DFT results

formula  system  method  remark  result
Ti–O bond cleavage in Ti(OH)3-OTi(OH)3 (a cluster model of TiO2) by H2SO4 in aqueous solution  with 3 extra waters treated explicitly, 1 mol L⁻¹ preassembled etchant, metal first coordinates the incoming group  ωB97M-V/SMD//B3LYP-D4  this method missed its lab check; the change with temperature is unreliable; the metal has fewer neighbors than in many solids, so may react far more easily than its film; the metal may hold too few waters; ωB97M-V's barriers on metals are below measured ones; forms with a further bridge, which can be much lower, were left out  log10 of the Eyring rate constant per bond (s⁻¹) at 80 °C and 1 M preassociated etchant 7.0; Gibbs free energy of activation ΔG‡ at 160 °C for the greatest climb from the reactants or any previously reached minimum 42.7 kJ mol⁻¹; log10 of the Eyring rate constant per bond (s⁻¹) at 160 °C and 1 M preassociated etchant 7.8
wurtzite AlN  Y–N complex (Y_Al–N_i), charge +1, spin 1, about C1 symmetry, nucleus: Y with 6 N at 2.14 to 2.64 Å, part of the defect, 2.31 Å from the atom with the most spin  DD-PBE0 on HSE06 geometries  -  N↑ − N↓ in the atom's Voronoi cell 0.047 electrons
m-ZrO2  substitutional Pd on the Zr site (Pd_Zr), net magnetization 1 μB (q = -1), 0 μB (q = -2), metastable geometry for q = -2  HSE06 + one-dimensional multiphonon theory  a lower electronic state was found; such values missed their lab check badly, and real capture can be far faster  direct non-radiative multiphonon capture cross-section for electrons at 300 K, defect initially in charge state -1 1.2e-20 cm²; direct non-radiative multiphonon capture cross-section for electrons at 150 K, defect initially in charge state -1 1.1e-21 cm²; direct non-radiative multiphonon capture cross-section for electrons at 450 K, defect initially in charge state -1 6.1e-20 cm²; direct multiphonon electron capture coefficient at 300 K for the defect in charge state -1 7.8e-14 cm³/s; Ea of the electron capture cross section around 300 K, defect initially in charge state -1 0.10 eV
the third intermediate in the aqueous cleavage of the Ge-N bond of Ge(OH)3-NHGeH3 (a cluster model of germanium oxynitride) by H2O2 (keeping its O-O bond)  3 further explicit waters, etchant at 1 mol/L, associative path; at this point: adduct  ωB97M-V/SMD//B3LYP-D4  -  Wiberg bond index (WBI) for the Ge-N bond to the departing group 0.48; intrinsic atomic orbital (IAO) charge on the Ge center 1.69 e; leaving-nitrogen IAO charge -0.86 e